* Rh2EuGe2 (100) [I4/mmm], film 4.1 angstroms in thickness: PBEsol surface energy 1.58 J/m2
* ordered HgSe0.5Te0.5 (110) [Pmn2_1], film 12.0 angstroms in thickness: PBEsol+D3(BJ) (remark: doubtful: it includes the strain energy of another functional's geometry) surface energy 0.51 J/m2
* AlWNbTi (110) [F-43m], film 4.5 angstroms in thickness: HSE06 (remark: doubtful: it includes the strain energy of another functional's geometry) surface energy 2.42 J/m2
* Sn2Al3RuSc3 (10-10) [P-62m], film 12.0 angstroms in thickness: HISS (remark: doubtful: it includes the strain energy of another functional's geometry) surface energy 1.22 J/m2
* In4AlN2As3 [R3m], (11-20) surface, 3.9 Å film: r²SCAN surface energy 0.36 J/m2
* Y3Au4Ga2 [C2/m], (001) surface, 7.7 Å film: r²SCAN+SOC (remark: doubtful: it includes the strain energy of another functional's geometry) surface energy 1.10 J/m2
* PuOCl (100) [P4/nmm], film 7.9 angstroms in thickness: MACE-MPA-0 (machine-learned potential) surface energy 0.63 J/m2
* Cu2I3 (010) [Cc], film 12.3 angstroms in thickness: BEEF-vdW (remark: doubtful: it includes the strain energy of another functional's geometry) surface energy 0.15 J/m2
* alpha-CaF2 (311), film 6.5 angstroms in thickness: r²SCAN+D4 surface energy 1.09 J/m2 [observed: CaF2 (Fm-3m): surface energy = 0.45 J/m² (experimental)]
* NiCu2Zn3 [P4/mmm], (101) surface, 10.4 Å film: PBEsol surface energy 1.64 J/m2
* Ta2Se3 (110) [P2_1/m], film 8.9 angstroms in thickness: r²SCAN+SOC (remark: doubtful: it includes the strain energy of another functional's geometry) surface energy 1.18 J/m2
* Al4RhIr2Ti (11-20) [R-3m], film 10.7 angstroms in thickness: HISS (remark: not the ground state; doubtful: it includes the strain energy of another functional's geometry) surface energy 1.90 J/m2